low-density amorphous InGaZnO$_4$ (4.75 g/cm³), O atom (bonded to 3 In and 1 Zn; 2.79 Å from the defect) at interstitial H (charge -1; as H on metal; nearest metals Ga at 1.7 Å, In at 2.0 Å, In at 2.4 Å, In at 3.2 Å and Ga at 3.4 Å)
functional: HSE06 on r2SCAN geometries
remark: such values missed their lab check; a learned potential made the glass; usually not the lowest form at this charge
¹⁷O QCC (C_Q): 1.42 MHz